First-principles data

| Crystal | Space group | Case | Method | Surface energy [J/m2] |
|---|---|---|---|---|
| Ag₂GeS₃ | Cc, monoclinic | (010) facet, S termination above GeS | DFT (r2SCAN) | 0.4 |
| Ta₃W | Immm, orthorhombic | (101) facet, half a layer of W termination above Ta | DFT (r2SCAN) | 3.2 |
| barium ditelluride | I4/mcm, tetragonal | (112) facet, half a layer of Ba₂Te₂ termination above Te | r2SCAN+rVV10 | 0.5 |
| lanthanum oxytelluride | I4/mmm, tetragonal | (101) facet, half a layer of Te termination above O | DFT (r2SCAN) | 0.9 |
| CaIr₂ZnSi | P4/nmm, tetragonal | (100) facet, CaIr₂ZnSi termination above CaIr₂ZnSi | DFT (r2SCAN) | 1.7 |
| cesium neodymium tetraphosphate | P2₁, monoclinic | (101̄) facet, half a layer of O termination above 2 O, half a layer of O and NdP | DFT (r2SCAN) | 0.6 |
| CoRhAs | Pnma, orthorhombic | (210) facet, As termination above Rh | DFT (r2SCAN) | 1.1 |
| Ba₄P₂O | Cmce, orthorhombic | (010) facet, Ba termination above P | r2SCAN+rVV10 | 0.6 |
| FeB-type YPt | Pnma, orthorhombic | (100) facet, Y termination above Pt | DFT (r2SCAN) | 1.4 |
| NdNiAl₄ | Cmcm, orthorhombic | (100) facet, NdNiAl₄ termination above NdNiAl₄ | DFT (r2SCAN) | 1.5 |
| B27-titanium monoboride | - | (001) facet, B termination above Ti | DFT (r2SCAN) | 3.0 |
| BaAu₂SbAs | P2₁/m, monoclinic | (100) facet, Au termination above BaAuAs | r2SCAN+rVV10 | 0.8 |
| W17O47 | P2/m | (100) surface, ending in O over O, W and O | DFT (r2SCAN) | 1.0 |
| Hf2TlC | P63/mmc | (10-10) surface, ending in Tl (out of Hf2Tl) over 2 Hf (out of Hf2Tl) and 2 C | DFT (r2SCAN) | 1.8 |
| Pd(AsF6)2 | P-1 | (001) surface, ending in F over F, F and As | r2SCAN+rVV10 | 0.1 |
| KAuS₅ | Ibam, orthorhombic | (100) facet, 4 S termination above S | DFT (r2SCAN) | 0.1 |
| K₂ZrSi₃O₉·H₂O | P2₁2₁2₁, orthorhombic | (001) facet, H termination above H, O, half a layer of O, Si, half a layer of O, KO and KO | DFT (r2SCAN) | 0.7 |
| Rh₇Bi₄S₄ | C2/m, monoclinic | (001) facet, half a layer of Rh termination above Rh and 2 S | DFT (r2SCAN) | 0.6 |
| Nb₂PdS₆ | C2/m, monoclinic | (201̄) facet, S termination above 2 S | r2SCAN+rVV10 | 0.2 |
| MgAlO(PO₄) | P2₁/c, monoclinic | (100) facet, Mg termination above O | DFT (r2SCAN) | 1.2 |
| NZP-type BaTi₄(PO₄)₆ | - | (0001) facet, Ti termination above 3 O | DFT (r2SCAN) | 1.4 |
| Ba₆Fe₈S₁₅ | I4/m, tetragonal | (100) facet, half a layer of Ba termination above 2 S | DFT (r2SCAN) | 0.7 |
| B1 barium oxide | - | (110) facet, BaO termination above BaO | DFT (r2SCAN) | 0.8 |
| rock-salt cesium fluoride | Fm3̄m, cubic | (210) facet, half a layer of CsF termination above CsF | DFT (r2SCAN) | 0.2 |
| BaMgAu₂Zn₂ | P3̄m1, trigonal | (0001) facet, half a layer of Ba termination above AuZn | DFT (r2SCAN) | 0.8 |
| scheelite-type silver pertechnetate | - | (213) facet, O termination above O, AgO₂ and Tc | DFT (r2SCAN) | 0.3 |
| GaGeSb | P3̄m1, trigonal | (101̄0) facet, half a layer of Ga termination above GeSb | r2SCAN+rVV10 | 0.9 |
| ZnMnCrS4 | Imma | (101) surface, ending in half a plane of Mn over Zn | DFT (r2SCAN) | 0.6 |
| orthorhombic silicon disulfide | Ibam, orthorhombic | (010) facet, S termination above Si | r2SCAN+rVV10 | 0.1 |
| Mg₂Si₂AsP₃ | C2, monoclinic | (001) facet, half a layer of As termination above Mg | DFT (r2SCAN) | 1.0 |
| Co₂Sn₃Te₃ | R3̄, rhombohedral | (101̄1) facet, half a layer of Sn₂Te₂ termination above SnTe₂ | DFT (r2SCAN) | 0.9 |
| oP10-chromium tetraboride | - | (010) facet, B termination above B and Cr | DFT (r2SCAN) | 3.5 |